Calculated properties

ordered ZnSn₀.₅Si₀.₅P₂ (I4̄), Pb_Si, sublattice concentration 1/5 / HSEsol / calculated widest gap near the Fermi level 1.920 eV / calculated gap between filled and empty levels 1.920 eV
Sr2PbO4-type Mn₂GeO₄, (010) facet, film thickness 13.9 Å / HSE06 (remark: not the ground state) / surface energy 1.1 J/m²
Ir₆Hf₃ScY₂ (Immm) / HSE06 / formation energy -1.0 eV per atom
HfZr3S8 (P2/m), sheet, 1 layer / rVV10 / hole mass (harmonic mean over directions) 0.268 m_e
CuBSe₂ (C2/m), Bi_Se (4-fold site), sublattice concentration 1/16 / HSE06 (remark: doubtful: it includes the strain energy of another functional's geometry) / substitution energy 1.9 eV
Pd₁₂W (Im3̄) / HSE06 / calculated band gap 0.0 eV
Ti₂Zr₃Mg (P4/mmm) / EAM (force field) / shear modulus (Hill average) 33.59 GPa / Young's modulus (Hill average) 90.87 GPa / elastic constant C11 165.9 GPa / elastic constant C12 56.44 GPa / elastic constant C13 90.54 GPa / elastic constant C33 119.6 GPa
SnWS₄ (P3̄m1), V_Sn⁰, supercell size: 48 atoms, reference: pure elements / rVV10 / formation energy 2.8 eV
GdTlSe2 (R-3m), (11-20) surface, 6.2 Å film / HSE06 / largest spin moment on one atom 6.888 μB
TiMnIrZn, (110) film, about 8 Å thick, with Ta for the outermost Ti / HISS (remark: doubtful) / work function 4.8 eV
ZrHfCN (I4̄m2), (100) facet, film thickness 6.9 Å / HSE06 / calculated band gap 0.0 eV
Rh4CuZnGa2 (P4/mmm), Ag substituting for Cu, 1 in 4 / r2SCAN / lattice constant a 4.231 Å / lattice constant c 5.984 Å / mean distance from the doped site to its 8 nearest neighbours 2.657 Å / change in volume per atom 1.429 %
SnCoRuMn (F4̄3m), (110) facet, film thickness 4.3 Å / PBEsol+DMFT / largest lasting moment of a d shell in the paramagnet 3.413 μB / largest instantaneous moment of a d shell 3.613 μB
MoSrO₄ (C2/c), Au_Mo, sublattice concentration 1/4 / BEEF-vdW / calculated gap between filled and empty levels 0.177 eV
2H-TaS₂ (P6₃/mmc), Te_S, sublattice concentration 1/16 / r²SCAN+D3(BJ) / lattice constant a 3.346 Å / lattice constant c 12.27 Å / mean distance from the doped site to its 3 nearest neighbours 2.796 Å / change in volume per atom 3.090 %
SnRuMg₂ (P6₃/mmc), (0001) facet, film thickness 8.6 Å / r2SCAN / density of states within about 0.2 eV of the Fermi level 0.577 states/eV per atom